With DFT (PBEsol), we obtain for the band of the symmetric C-H stretch of CH3 bonded to Ga (2 modes per cell) at the reacting site after the step O-SiMe3* + GaMe3 → O-GaMe2* + SiMe4 (earlier: SiMe3(NMe2) binds at O-H and loses NMe2 as HNMe2) on α-cristobalite SiO2(101) with 4.9 single silanols per nm² (1.6 nm² cell) (remark: the product may have lower forms) an average interatomic distance in the bonds that stretch of 1.102 Å. Calculations on a Zn atom (neighbours O at 1.86, 1.94 and 1.95 Å; nearest metal In at 2.90 Å; 2.14 Å from the defect) at an O vacancy with one H 2.7 Å away (charge 0; as H on metal; the missing O was bonded to 2 In and 1 Zn; the metals nearest to the vacant site are In at 1.7 Å, Zn at 2.1 Å, In at 2.2 Å, In at 3.1 Å and Zn at 3.7 Å) in amorphous In-Zn mixed oxide with a molar In-to-Zn ratio of 1:1 with r2SCAN meta-GGA (remark: a learned potential made the glass; this form is never the stable one in HSE06) yield a s contribution to the local spin moment in the PAW sphere of 0.004 electrons, an on-site p spin magnetisation within the PAW radius of 0.014 electrons and a d-projected spin population within the atomic PAW sphere of 0.017 electrons. With r2SCAN meta-GGA, we obtain for Sn at the coincidence interface of Ru(0001) with bcc Ta(110) (one solute atom per 0.76 nm², matched at 6:5 surface cells, rotated by 19.5°, Ta strained by 0.2% and -1.8%) (remark: this method missed its lab check; an idealized interface, with no sites tried inside the Ta; the conductor would break within itself first) a Rice-Wang change in cleavage work per impurity atom (negative when embrittling), impurity left on the Ta side of the cleaved interface of -1.17 eV and a change in work of separation per area for cleavage that leaves the solute on tantalum of -0.25 J m⁻². Calculations on Cd on Al's site in Al7BN8 [Cm] (an ordered alloy, on the 4b site with 4 N neighbours at a mean 1.90 Å) with DD-RSH-CAM (remark: this method missed its lab check) yield a (3+/2+) defect level above the top of the valence band of 0.70 eV and a (3+/2+) defect level below the bottom of the conduction band of 5.19 eV. Calculations on an O atom (bonded to 3 Ga; 3.04 Å from the defect) at an O vacancy holding one H (charge -1; as H on metal; the missing O was bonded to 3 Ga and 1 Zn; nearest metals Ga at 1.6 Å, Ga at 1.7 Å, Ga at 2.3 Å, Zn at 2.6 Å and Ga at 3.4 Å) in amorphous Ga-Zn oxide (Ga:Zn = 5:1) with HSE06 on r²SCAN geometries (remark: such values missed their lab check; a learned potential made the glass; metals trap two of the electrons) yield an oxygen-17 quadrupolar coupling C_Q of 6.23 MHz. Calculations on Cu interstitial at the B-core 30° Shockley partial dislocation in BP [F-43m, no. 216] (Burgers vector 1/6⟨112⟩, line along ⟨110⟩, glide plane (111), core structure: glide set, with its core atoms paired along the line, one defect per 12.8 Å of line) with r2SCAN meta-GGA yield a d_NN(Cu) at the dislocation core, q = +1 of 2.22 Å, a Löwdin charge on Cu at the dislocation core in charge state +1 of 0.89 e, a lowest-energy site to core center distance (q = +1) of 0.7 Å and a percentage excess in Voronoi volume, in the pristine core, at its preferred site in charge state +1 of 3.0 %. With HISS, we obtain for a vacancy of B in BN [F-43m] (net spin 3 μB at charge 0 and 2 μB at charge -1) (remark: such values missed their lab check) a vertical transition energy for radiative electron capture, initial charge state 0 of 3.38 eV, a vertical photoionization energy for electron emission from charge state -1 of 4.59 eV, a vertical transition energy for radiative hole capture, initial charge state -1 of 2.06 eV and a vertical optical ionization energy, hole to the valence band, initial charge state 0 of 3.27 eV. Calculations on a tungsten-for-hafnium substitution adjacent to a hafnium vacancy in ordered Hf0.5Zr0.5O2 [Pc, no. 7] (polar orthorhombic phase, Hf and Zr in alternate (001) planes, charge -1, spin 1/2, about C1 symmetry, nucleus: Hf with 7 O at 2.02 to 2.29 Å, 3.26 Å from the atom with the most spin) with HSE06 hybrid DFT (remark: this charge is never the stable one; the isotropic part lacks core polarization) yield an isotropic hyperfine coupling constant of ¹⁷⁷Hf of -2.70 MHz and a ¹⁷⁷Hf anisotropic hyperfine parameter b (A∥ = a + 2b) of -0.12 MHz. Calculations on the reaction Hf-O + NH3 → Hf-NH2 + H-O of one molecule with one Hf-O bond in non-crystalline Hf2Si2O5N2 (single 2.02 Å bond picked for low TS energy, attacked Hf 6-fold coordinated by O, leaving O 2-fold coordinated by Hf, bond angle at that O 104°) with PBE0-D3(BJ) on r²SCAN+rVV10 geometries (remark: barely checked against measurements; a learned potential made the glass; other bonds change too; probably about 0.2 eV too low, to judge by coupled cluster on molecules; the search is unsure in glasses with a metal; includes a lasting rearrangement of the glass) yield a TS energy (relative to the isolated molecule and bare glass) of -0.29 eV. Calculations on a magnesium-for-titanium substitution adjacent to interstitial hydrogen in anatase (TiO2) (charge 0, spin 1/2, about Cs symmetry, nucleus: Ti with 6 O at 1.84 to 2.06 Å, 2.06 Å from the atom with the most spin, the lower in isotropic coupling's size of 2 such) with PBEsol on HSE06 geometries (remark: this charge is never the stable one) yield a ⁴⁷Ti isotropic hyperfine coupling constant of 2.68 MHz, a dipolar hyperfine constant T for ⁴⁷Ti (A∥ = a_iso + 2T) of -0.14 MHz, a ⁴⁷Ti quadrupolar coupling constant of 14.2 MHz and a Voronoi spin population of the atom of -0.022 electrons. With r²SCAN+rVV10, we obtain for the etch step (*Si)(*SiF)2SiF + F(g) → Si-F-Si, with the radical bridging the two atoms whose bond has parted (F• breaking the Si-Si chain bond) on Si(110) with one F on each top Si atom (surface unit cell of 1.25 nm²) (remark: a structure isn't fully relaxed) a reaction ZPE change, ΔZPE_rxn (product minus separated reactants) of 0.05 eV. Calculations on tetragonal (P42/nmc) ZrO2 with Sc on 12.5% of the cation sites and compensating vacancies on 3.12% of the O sites (clamped to the polar phase's (001) plane at +2% biaxial strain, in its own lowest orientation, one quasi-random Zr28Sc4O62 cell) with r²SCAN+rVV10 (remark: the tetragonal cell is distorted, and is tetragonal only on average) yield a ρ of 5.533 g/cm^3 and an effective frequency of the polar lattice vibrations of 350 cm⁻¹. With HSE06 on r²SCAN geometries, we obtain for an In atom (bonded to 5 O; 2.99 Å from the defect) at an O vacancy (charge +2; the missing O was bonded to 2 In and 2 Zn; nearest metals In at 1.8 Å, Zn at 2.0 Å, Zn at 2.3 Å, In at 3.0 Å and Ga at 3.3 Å) in amorphous multicomponent oxide with In, Ga and Zn cations in a mole ratio of 2:3:1 (remark: such values missed their lab check, which had only other elements; a learned potential made the glass) a ¹¹⁵In quadrupolar coupling constant C_Q of -334 MHz. Calculations on a single molybdenum adatom at an A-type step, with its square microfacet, on Pt(111) with r²SCAN+rVV10 (remark: this method missed its lab check on metal adatoms; the adatom is metastable, as it's lower once it enters or rearranges the surface; functionals disagree on its spin; the slab's magnetism may be an artefact) yield an E_ad at the lower side of the step edge (isolated-atom reference, negative = stable) of -5.808 eV. Calculations on cleavage through a sheet of Zr on Rh sites in the (111) plane of Rh [Fm-3m] (4.0 Zr per nm² or 1 per 4 primitive cells of the plane, neutral cell, cut between atomic planes 2.19 Å apart) with r2SCAN meta-GGA (remark: r2SCAN probably overstates the clean faces' magnetism) yield an unrelaxed separation energy at an opening displacement of 0.25 Å of 0.401 J m⁻², an unrelaxed separation energy at an opening displacement of 0.45 Å of 1.011 J m⁻², an unrelaxed separation energy at an opening displacement of 0.5 Å of 1.173 J m⁻², an unrelaxed separation energy at an opening displacement of 0.65 Å of 1.655 J m⁻², an unrelaxed separation energy at an opening displacement of 0.9 Å of 2.383 J m⁻² and an unrelaxed separation energy at an opening displacement of 1.4 Å of 3.432 J m⁻². With harmonic transition-state theory on RPBE//rev-vdW-DF2, we obtain for iodine transfer to the surface (TiI4* → TiI3* + I*) on Al-terminated Al3Ti(110) with an initial Al adatom density of 17.1 nm⁻² (1.4 nm² surface supercell) (remark: the saddle has no imaginary mode on a rigid slab; may be too fast, as any rise to the separated fragments isn't counted) a log10 of the fraction of gas-phase collisions with the surface that lead to reaction at 300 °C of -3.6. With HISS, we obtain for Se on O's site in bixbyite In2O3 [Ia-3] (net spin 1 μB at charge +5 and 0 μB at charge +4) (remark: it has rearranged away from the named sites; one charge is never the lowest (negative U); an unsure charge correction; the host itself traps this carrier about as well; this method missed its lab check) a (5+/4+) defect level above the top of the valence band of 0.55 eV and a (5+/4+) defect level below the bottom of the conduction band of 2.99 eV. With optB88-vdW//rev-vdW-DF2, we obtain for the reaction Ni(dmap)2* + H* → Ni(dmap)* + Hdmap* on Al-terminated Ni2Al3(10-11) (Hdmap: 1-dimethylamino-2-propanol, dmap: 1-dimethylamino-2-propoxide) (remark: the same calculation in rev-vdW-DF2 missed its lab check; the barrier may be far too high, as the path may not begin at the reactant's lowest pose; an earlier saddle may be higher) an activation barrier with respect to the separately adsorbed reactants of 1.97 eV. Calculations on an O atom (bonded to 1 In, 1 Ga and 2 Zn; 2.81 Å from the defect) at an O vacancy with one H 2.5 Å away (charge -1; as H on metal; the missing O was bonded to 2 In, 1 Ga and 1 Zn; the metals nearest to the vacant site are In at 1.8 Å, In at 1.9 Å, In at 2.7 Å, In at 3.3 Å and Ga at 3.6 Å) in amorphous multicomponent oxide with In, Ga and Zn cations in a mole ratio of 5:1:3 with r2SCAN meta-GGA (remark: not checked against measurements; a learned potential made the glass; it may ionize in a larger cell; metals trap two of the electrons, and in HSE06 such forms are almost never as stable as charge +1; without the cell's charged background, about 0.2 eV higher per unit of positive charge; with the core hole its sign may differ) yield a ΔE_B(O 1s, initial state) with respect to the pristine-film O average of 0.39 eV and an initial-state oxygen 1s core-electron binding energy minus that of the same atom without the defect of 0.12 eV. Calculations on a free-standing 0.37 nm thick (10-10) film of TaSi2 [P6222] (5 atomic layers, both faces Si-terminated and cut 0.66 Å above the next Si layer, 300 K, current along [0001]) with r2SCAN meta-GGA (remark: not checked against measurements) yield a ballistic electrical conductance per unit width with a rigid -0.2 eV shift of the Fermi level of 1.72 G₀/nm, a ballistic electrical conductance per unit width with a rigid -0.1 eV shift of the Fermi level of 1.64 G₀/nm, a ballistic electrical conductance per unit width with a rigid +0.1 eV shift of the Fermi level of 2.07 G₀/nm and a ballistic electrical conductance per unit width with a rigid +0.2 eV shift of the Fermi level of 2.24 G₀/nm. Calculations on the etch step (*Ge)2(*GeH)Ge(SH) + HF(g) + H2O(g) → (*Ge)2(*GeH)GeF + H2O(g) + H2S(g) (HF replacing SH, with H2O as the proton's relay) on Ge(100)-(2×1) with one SH and one H on each dimer, all SH on the same side of the dimer row (site Ge coordinated initially by S (2.26 Å) plus Ge (2.45, 2.46, 2.50 Å), 1.28 nm² surface cell) with ωB97M-V//r²SCAN+rVV10 with a CCSD(T) cluster correction (remark: not checked against measurements) yield a joint adsorption energy of both molecules prior to reaction, with negative values for bound states of -1.01 eV, a reaction energy at infinite separation of both reactants and products of 0.29 eV, an energy of reaction from the isolated reactants to the adsorbed products, without desorption of 0.11 eV and an E_des of both gaseous products of 0.18 eV. With r²SCAN with HSE06 band edges, we obtain for a copper-for-aluminum substitution in luzonite Ga0.75Al0.25As (chemically ordered alloy, growth conditions giving the lowest formation energy, Δμ(Cu) = 0 eV, Δμ(Al) = -1.24 eV with respect to elemental Cu and Al) (remark: not checked against measurements) a charge-state 0 formation energy (E_F at the VB maximum) of 1.28 eV, a charge-state -1 formation energy (E_F at the VB maximum) of 1.56 eV, a charge-state -2 formation energy (E_F at the VB maximum) of 2.43 eV and a defect formation energy with E_F halfway between the VBM and CBM of 0.72 eV. With r2SCAN meta-GGA, we obtain for a freestanding 1.25-nm-diameter nanowire oriented along the [0001] direction of Pd2Al3 [P-3m1, no. 164] (modeled as a periodic Al24Pd16 cell of 40 atoms) (remark: not checked against measurements) an energy per atom relative to the bulk crystal at 0 K of 0.511 eV/atom and an excess energy per unit nominal surface area at 0 K of 1.61 J m⁻². With r²SCAN with HSE06 band edges, we obtain for an arsenic-for-zinc substitution in inverse spinel Zn2SnO4 [P4122, no. 91] (Wyckoff 4a site with 6 O neighbours, mean distance 2.13 Å, under the most favourable growth conditions, Δμ_As = 0 eV and Δμ_Zn = -1 eV relative to the elemental phases) (remark: not checked against measurements) a charge-state +2 formation energy (E_F at the VB maximum) of -2.86 eV and a charge-state +1 formation energy (E_F at the VB maximum) of -1.05 eV. With HISS, we obtain for an O-vacancy center near the dielectric/semiconductor interface of HfO2/SiO2/s-Si0.5Ge0.5(001) (strained to Si) (0.7 Å into the amorphous SiO2 from interface 1, the upper (001) face of Si0.5Ge0.5 against SiO2, total charge 0, reaction: Si-Si + H2O → Si-OH + H-Si) (remark: one path at one site in one model; not checked against measurements) a forward activation energy of 0.96 eV, a reverse activation energy of 2.38 eV and a ΔE_rxn of -1.42 eV. Calculations on a germanium-for-aluminum substitution adjacent to a zirconium-for-aluminum substitution in wurtzite AlN (charge 0, atom: N with 3 Al at 1.80 to 2.00 Å and 1 Zr at 2.01 Å, 2.0 Å from the defect) with r²SCAN ΔSCF (remark: such values missed their lab check) yield a binding-energy shift of the N 1s photoemission peak from its position in the defect-free material of -1.47 eV, a N 1s BE shift due to initial-state effects, relative to the perfect lattice of -1.17 eV and a ΔE_B(N 1s) due to final-state effects (vs. the pristine host) of -0.30 eV. Calculations on a carbon-for-oxygen substitution adjacent to a magnesium-for-gallium substitution in β-Ga2O3 [C2/m, no. 12] (charge +2, spin 1/2, on the O site with 3 Ga at a mean 1.91 Å and the Ga site with 6 O at a mean 2.00 Å, about C1 symmetry, nucleus: Ga with 4 O at 1.79 to 1.94 Å, 2.67 Å from the atom with the most spin) with r²SCAN on HSE06 geometries yield an e²qQ/h for ⁶⁹Ga of 36.8 MHz and a Voronoi spin population of the atom of 0.008 electrons. With RPBE//rev-vdW-DF2, we obtain for the dissociation of adsorbed H2 into 2 adsorbed H on Al/Ir-terminated IrAl(110) precovered with Cl at 8.8 atoms/nm² (1.02 nm² surface supercell) (remark: the barrier may be too low, as DFT didn't follow the whole path) a forward barrier E_a,fwd, referenced to the adsorbed reactant of 2.02 eV and an apparent activation energy relative to the gas-phase reactant of 2.02 eV. With DLPNO-CCSD(T)/CBS//B3LYP-D4 plus ωB97M-V/SMD solvation, we obtain for the reaction SiF3-SiH2SiH3 + F⁻ (Si-Si cleavage, aqueous, Si cluster model) (microsolvated by 3 extra waters, 1 mol/L etchant, associative route) (remark: this method missed its lab check; the change with temperature is unreliable) a log10 of the Eyring rate constant per bond (s⁻¹) at 80 °C and 1 M etchant of 1.4. With DFT (PBEsol), we obtain for the band of the antisymmetric C-H stretch of CH3 bonded to O (4 modes per cell) at the reacting site after the step N-H* + SiPh(OMe)3 → N-SiPh(OMe)2* + MeOH on β-Si3N4(0001) with 6.0 NH2 and 6.0 NH per nm² (1.5 nm² cell) (remark: not checked against measurements; the product may have lower forms; rough, from few k-points) an absolute IR intensity A per cell (E ∥ surface, both directions summed) of 95 km/mol. With r2SCAN meta-GGA, we obtain for interstitial-type In defect near the boundary of non-crystalline HfO2 on non-crystalline InGaZn4O7 (2.7 Å into the amorphous HfO2 from interface 1, bonded to 5 O at charge +3, bonded to 2 Hf + 3 O at charge +1) (remark: one site in one model; one charge is only metastable; not converged with the cell's size; the same calculation in HSE06 missed its lab check) an E_t − E_v (+3/+2), a-InGaZn4O7 of 3.62 eV, an E_t − E_v (+3/+1), a-InGaZn4O7 of 2.69 eV and an E_t − E_v (+2/+1), a-InGaZn4O7 of 1.77 eV. With HSE06 hybrid DFT, we obtain for an O vacancy with added Cl near the interface of amorphous HfO2 on amorphous SiO2 (2.7 Å into the amorphous HfO2 from interface 1) (remark: one site in one model) a net spin magnetic moment in charge state -2 of 1 μ_B, a nearest-neighbour distance of the Cl atom (Cl–Hf), q = -2 of 2.557 Å, a q_IAO(Cl), charge state -2 of -0.23 e and a largest atomic Hirshfeld spin population, on Hf, charge state -2 of 0.36 μ_B.